First-principles data

We ran r²SCAN+rVV10 on K adatom on free-standing O-doped 1H-WS₂ monolayer (one upper-face S replaced by O) (adatom binding site reached from the lower side) (remark: the spin state depends on the k-mesh) and found that its Hirshfeld moment of K is 0.00 μB and its net spin moment is 1 μB.
We ran r²SCAN+rVV10 on K adatom on free-standing DV-graphene with 4 rim C atoms exchanged for N (at the relaxed adatom position) (remark: the spin state depends on the k-mesh) and found that its Hirshfeld moment of K is 0.01 μB and its net spin moment is 0.99 μB.